Calculated properties

## wurtzite AlN, Ca–vacancy complex (Ca_Al–V_N)
PBE0 results
binding energy (positive if they attract) (Ca_Al(0) + v_N(+2) → Ca_Al–v_N(+2)): 2.98 eV
binding energy (positive if they attract) (Ca_Al(0) + v_N(+1) → Ca_Al–v_N(+1)): 2.39 eV
binding energy (positive if they attract) (Ca_Al(-1) + v_N(+1) → Ca_Al–v_N(0)): 1.65 eV
binding energy (positive if they attract) (Ca_Al(-1) + v_N(0) → Ca_Al–v_N(-1)): 1.28 eV
binding energy (positive if they attract) (Ca_Al(-1) + v_N(-1) → Ca_Al–v_N(-2)): 0.83 eV

## K2Te (Fm-3m), (110) surface, ending in K2Te over K2Te, from the bulk band edges
HSE results
ionization potential: 4.73 eV